Computed values

revPBE run on HfTa (space group I41/amd) finished: electronic density of states near the Fermi level (within about 0.4 eV) = 1.569 states/eV per atom
PBE run on Li3Mg (space group P63/mmc) (remark: without LO-TO splitting) finished: highest-frequency Γ mode without LO–TO splitting = 319 cm^-1
PBE+D3(BJ) run on W3NbS4Se4 (space group Pm), under uniaxial strain of -1.5% in the [010] direction finished: volume = 18.7 Å^3/atom
PBE run on VGeSi (space group I4mm) finished: electronic density of states near the Fermi level (within about 0.2 eV) = 0.415 states/eV per atom